compound	functional	remark	result
GaPSb (Sb content 50%)/MgSe interface, coherently strained to (110)-oriented InP	HSE06 + SOC	-	VBM of GaP0.5Sb0.5 relative to MgSe 2.194 eV; computed band gap E_g of GaP0.5Sb0.5 0.937 eV; computed band gap E_g of MgSe 3.533 eV
β-AlGaO3/β-Al1.25In0.25Ga0.5O3 interface, coherently strained to (010)-oriented β-Al1.25In0.25Ga0.5O3	a dielectric-dependent hybrid + SOC	this method failed a lab check: barrier for holes	VBM of β-AlGaO3 relative to β-Al1.25In0.25Ga0.5O3 0.117 eV
BiScO3/SrHfO3 interface, coherently strained to (001)-oriented LaScO3	a dielectric-dependent hybrid + SOC	-	VBM of BiScO3 relative to SrHfO3 1.178 eV; computed band gap E_g of BiScO3 3.465 eV; computed band gap E_g of SrHfO3 6.402 eV
SrZrO3/Sr0.5Ca0.5ZrO3 interface, coherently strained to (001)-oriented NdScO3	a dielectric-dependent hybrid + SOC	-	VBM of SrZrO3 relative to Sr0.5Ca0.5ZrO3 -0.003 eV; computed band gap E_g of SrZrO3 5.878 eV; computed band gap E_g of Sr0.5Ca0.5ZrO3 5.998 eV